Q: What does r2SCAN give for Ca2CuGe2 [C2/m]?
A: The 300 K resistivity of 8-nm-wide square nanowires calculated with the r²SCAN functional is 34.3 micro-ohm cm.